Calculations on the V_Si⁰ defect (12-fold site) in TiCo₆Si₅ [No. 10] (48-atom supercell, referenced to the pure elements) with GGA-PBEsol yield a formation energy of 1.09 eV.
With r²SCAN+D3(BJ)-ATM, we obtain for a neutral O vacancy (site 2 of 4) in NaAuS2O8 [P21/c] (48-atom cell, from the pure elements) a formation energy of 1.69 eV.